r²SCAN gives CuZnF6 (R-3) a permittivity at 633 nm (ε1) of 1.9 and a permittivity at 633 nm (ε2) of 9.3.
r²SCAN gives dinickel boride (I4/mcm) a permittivity at 633 nm (ε1) of 1.6 and a permittivity at 633 nm (ε2) of 21.
r²SCAN gives Ti2VB4 (Immm) a permittivity at 633 nm (ε1) of 2.2 and a permittivity at 633 nm (ε2) of 20.
r²SCAN predicts that SrPdGa (Pbcm) has a permittivity at 633 nm (ε1) of -6.9 and a permittivity at 633 nm (ε2) of 19.